corundum (aluminum oxide), Nb-on-Al substitution (Nb_Al), charge -1, spin 3/2, about C3 symmetry, nucleus: Nb with 6 O at 2.11 to 2.16 Å, part of the defect and with the most spin
functional: r²SCAN on HSE06 geometries
remark: transition-metal guests' couplings missed their lab check; much of the isotropic part may be the PAW potential's error; the PAW potential put a test molecule's isotropic part far off; the orbital term is left out, and may be large; in a test radical the isotropic part was over 25% off the all-electron value
⁹³Nb isotropic hyperfine coupling constant: -271 MHz

4H-SiC in P63mc, Nb on Si's site, 4H polytype, charge -1, spin 1, on the quasi-cubic site of Si, about C3v symmetry, nucleus: Nb with 5 C at 2.08 to 2.78 Å, part of the defect and with the most spin
functional: DD-PBE0 on HSE06 geometries
remark: transition-metal guests' couplings missed their lab check; much of the isotropic part may be the PAW potential's error; the PAW potential put a test molecule's isotropic part far off; the orbital term is left out, and may be large
⁹³Nb isotropic hyperfine coupling constant: -112 MHz

cubic diamond (carbon), Nb at a substitutional site (Nb_C), charge 0, spin 1/2, about D2d symmetry, nucleus: Nb with 12 C at 1.89 to 2.59 Å, part of the defect and with the most spin
functional: PBEsol on HSE06 geometries
remark: transition-metal guests' couplings missed their lab check; much of the isotropic part may be the PAW potential's error; the PAW potential put a test molecule's isotropic part far off; the orbital term is left out, and may be large
⁹³Nb isotropic hyperfine coupling constant: -43.8 MHz

monoclinic zirconium dioxide, C–Nb complex (C_O–Nb_Zr), charge -2, spin 1/2, on the O site with 4 Zr at a mean 2.21 Å, about C1 symmetry, nucleus: Nb with 1 C at 2.02 Å and 6 O at 2.10 to 2.33 Å, part of the defect and with the most spin
functional: PBEsol on HSE06 geometries
remark: transition-metal guests' couplings missed their lab check; much of the isotropic part may be the PAW potential's error; the PAW potential put a test molecule's isotropic part far off; the orbital term is left out, and may be large
⁹³Nb isotropic hyperfine coupling constant: -136 MHz